Calculated properties

## amorphous InGaZnO₄ quenched at 3 K/ps, In atom (neighbours O at 2.06, 2.13, 2.14, 2.14 and 2.31 Å; nearest metal Zn at 2.96 Å; 2.16 Å from the defect) at an O vacancy (charge +1; the missing O was bonded to 3 In; nearest metals In at 2.1 Å, In at 2.2 Å, In at 2.3 Å, Zn at 2.9 Å and Ga at 3.4 Å)
LAK on r2SCAN geometries results
remark: a learned potential made the glass; this form is never the stable one in HSE06
net s spin on the atom (in its PAW sphere): 0.022 electrons
net p spin on the atom (in its PAW sphere): 0.024 electrons
net d spin on the atom (in its PAW sphere): 0.010 electrons

## bcc Nb
RPBE + Boltzmann transport results
remark: the phonons aren't converged; the mean free path is too short for Boltzmann transport to be reliable
electron mean free path at 295 K, as ρλ over the phonon-limited resistivity: 2.27 nm
current-weighted electron mean free path at 295 K: 2.64 nm